First-principles data

Calculations on Cl8Li5Ni in Cmmm, No. 65 with r2SCAN+U yield a volume of 18.8 Å³/atom.

Calculations on Cs3In2Br7 in I4/mmm with r2SCAN+rVV10 yield a colour CIELAB (L*) of 28, a colour CIELAB (a*) of -2, a colour CIELAB (b*) of -13 and a colour CIELAB (C*) of 13.